{"compound": "conversion of surface-bound IrCl(CO)3 and BH2 into surface-bound Ir(CO)3 and BH2Cl on Ir(111)", "method": "harmonic transition-state theory on RPBE//rev-vdW-DF2", "remark": "only an estimate, as no saddle converged; further bonds break past the saddle", "log10 of the site-normalized forward rate constant in s⁻¹ at unit coverages, 200 °C": 7.0, "log10 of the site-normalized forward rate constant in s⁻¹ at unit coverages, 300 °C": 7.9, "log10 of the site-normalized forward rate constant in s⁻¹ at unit coverages, 400 °C": 8.6, "log10 of the site-normalized backward rate constant in s⁻¹ at unit coverages, 300 °C": 4.6}
{"compound": "tantalum metal", "space_group": "Im-3m, no. 229", "system": "uniaxial strain εzz, z ⊥ (100), εxx = εyy = εxy = 0", "method": "r2SCAN", "remark": "past the first instability in r2SCAN", "true tensile stress at 39% strain [GPa]": 34.4, "true tensile stress at 42% strain [GPa]": 34.9, "true tensile stress at 45% strain [GPa]": 35.4, "true tensile stress at 48% strain [GPa]": 35.7, "true tensile stress at 51% strain [GPa]": 35.8, "true tensile stress at 54% strain [GPa]": 35.7}